| Formula | Symmetry | Case | Functional | Remark | Result |
|---|---|---|---|---|---|
| RbLuO2 | R-3m | - | r2SCAN | - | ε∞ (r2SCAN) 3.54 |
| V6WO14 | P42/mnm | - | r2SCAN | the magnetic order is undecided | net magnetic moment μ 0.38 μB/atom |
| BaTiW29Al4Ge2B32 | P2/m | - | r2SCAN | - | density 13.07 g/cm^3; ΔE vs. competing phases 28 meV per atom; cohesive energy 7.02 eV atom⁻¹; DOS at the Fermi level 0.29 per eV per atom |
| cubic Laves phase CuBe2 | - | - | r2SCAN | - | formation energy from the elements -0.15 eV atom⁻¹ |
| BaLuCuSe3 | Cmcm | - | r2SCAN | - | ε∞ (r2SCAN) 6.76 |
| MgPtBi | F-43m | - | r²SCAN+rVV10 | - | G-modulus 33 GPa; Young modulus 89 GPa |
| BaZnO2 | P3121 | - | r2SCAN | - | formation energy from the elements -2.26 eV atom⁻¹ |
| lautite (CuAsS) | Pnma | (201) surface | r2SCAN | - | work function 4.61 eV |
| Mg2TlSn2As5 | P1 | - | r²SCAN+rVV10 | - | G-modulus 23 GPa; Young modulus 61 GPa |
| Cu2Ti8O17 | P-1 | - | r²SCAN+U | - | bulk modulus K 44 GPa |
| Co3NiIr2 | P-62m | - | r2SCAN | - | formation energy from the elements -0.03 eV atom⁻¹ |
| Lu15W8TcO48 | P1 | - | r2SCAN | the magnetic order is undecided | maximum magnetic moment on an individual atom 1.20 μB; spontaneous magnetization 0.03 T; FM stabilisation energy against the most favourable competing order -1 meV per magnetic atom |
| LiCdInI4 | Pnma | - | r2SCAN | - | net magnetic moment μ 0.00 μB/atom |
| CuBS2 | P21 | - | r2SCAN | - | density 4.08 g/cm^3; ΔE vs. competing phases 21 meV per atom; cohesive energy 4.42 eV atom⁻¹ |
| BaGd2O4 | Pnma | neutral O monovacancy, O-rich | r2SCAN | - | energy of formation 6.85 eV |
| Mn5Si3C | P63/mcm | - | r2SCAN | - | density 6.04 g/cm^3; ΔE vs. competing phases 91 meV per atom; cohesive energy 4.44 eV atom⁻¹; DOS at the Fermi level 0.47 per eV per atom |